| formula | symmetry | system | method | remark | result | observed |
|---|---|---|---|---|---|---|
| wurtzite CdS | P63mc | (11-20) surface, 6.2 Å film | DFT (PBE) | - | CBM depth below vacuum 4.0 eV | CdS (P63mc): electron affinity 4.5 eV |
| orthorhombic perovskite sodium antimonate | - | (100) slab, 11.0 Å film | r2SCAN meta-GGA | - | mean nearest-neighbor separation 2.007 Å; film thickness t from the outermost nuclear positions 10.68 Å; separation of the closest pair of atoms 1.863 Å | - |
| Sb2Te3 (antimony telluride) | R-3m | 2D sheet, 1 layer | r2SCAN meta-GGA | doubtful: it includes the strain energy of another functional's geometry | E_f -0.1 eV atom⁻¹ | - |
| Ge5Si7 | P3m1 | phosphorus substituting for silicon (site 4 of 7), 1 in 21 | PW91 | - | calculated largest gap near EF 0.212 eV; calculated gap between the highest occupied and lowest unoccupied levels 0.000 eV | - |
| Ba4SeS7 | P1 | - | MACE-MPA-0+D3(BJ) (machine-learned potential) | - | polycrystalline shear wave velocity 1.650 km/s; Debye temperature (elastic) 178.5 K | - |
| CoPdNiSi6 | Imm2 | (100) slab, 5.7 Å film | MACE-MPA-0 (machine-learned potential) | - | specific surface energy 1.2 J m-2 | - |
| LiSbTe2 | R-3m | neutral antimony-on-tellurium antisite, under -1% of biaxial strain in the (0001) plane (on the ordered crystal's own axes), 28-atom cell, from the pure elements | PET-MAD-S 1.6 (machine-learned potential) | - | E_f 0.7 eV | - |
| rock-salt hafnium nitride | - | (110) slab, 9.6 Å film | DFT (PBE) | - | specific surface energy 2.6 J m-2 | - |
| wurtzite aluminum phosphide | - | (10-10) slab, 10.0 Å film | revTPSS | - | calculated smallest direct gap 2.055 eV | bulk AlP (phase not stated): smallest direct gap 3.62 eV (77 K) |
| NbVN2 | Pmm2 | antimony substituting for niobium, 12.5% Sb | DFT (PBEsol) | doubtful: the average over energy may be far from the value at the Fermi level itself, and can even change the other way | DOS within ~0.4 eV of EF 0.171 states/eV per atom | - |
| TiMoN2 | P-3m1 | (10-10) slab, 7.4 Å film | DFT (PBEsol) | - | mean nearest-neighbor separation 2.068 Å; film thickness t from the outermost nuclear positions 6.123 Å; separation of the closest pair of atoms 1.982 Å | - |
| In6P5As | P1 | sulfur substituting for phosphorus (site 4 of 5), 1 in 10 | DFT (PBE) | doubtful | ΔE_sub -0.1 eV | - |
| ordered ZnTe0.75Se0.25 | P-43m | - | DFT-LDA | doubtful: it includes the strain energy of another functional's geometry | E_f -0.4 eV atom⁻¹ | - |
| MoSSe | P-6m2 | phosphorus substituting for selenium (site 1 of 2), 1 in 12 | MACE-MPA-0+D3(BJ) (machine-learned potential) | - | ΔE_sub 1.1 eV | - |
| α-NiS | P63/mmc | (10-10) surface, 8.8 Å film | vdW-DF-C09 | - | specific surface energy 1.0 J m-2 | - |
| ZrCuSi2 | P4/nmm | tantalum substituting for zirconium, 12.5% Ta | r2SCAN meta-GGA | - | DOS within ~0.4 eV of EF 0.288 states/eV per atom | - |